DFT results

V2O5 (Pmmn), (001) surface | r²SCAN | valence band maximum below the vacuum level 9.08 eV
Ag2ZnSnS4(001) surface (I-42m) | r²SCAN | valence band maximum below the vacuum level 5.29 eV